Simulation summary

[rev-vdW-DF2] Ni_2 cluster adsorbed on a freestanding MoS2 monolayer with a top-side S vacancy concentration of 1/16, lowest form found, unreacted with the surface (remark: the same calculation in r2SCAN+rVV10 missed its lab check; the program warned about an electronic state): Eb/n relative to isolated gas-phase atoms (positive = bound) = 3.85 eV
[HSE06+D3(BJ)//r²SCAN+rVV10] 4-atom Ta cluster on the clean buckled-dimer Si(100)-p(2×2) surface, lowest form found, unreacted with the surface (remark: the same calculation in r2SCAN+rVV10 missed its lab check; an atom lies within the surface; the program warned about an electronic state; the flat form isn't level): Eb/n relative to isolated gas-phase atoms (positive = bound) = 7.22 eV